Simulation summary

Within r2SCAN, tetragonal ZrTe (space group I41md) is found to have a B0 of 102 GPa.
Within r2SCAN+U, tetragonal FeTi2O5F (space group I41md) is found to have a B0 of 171 GPa.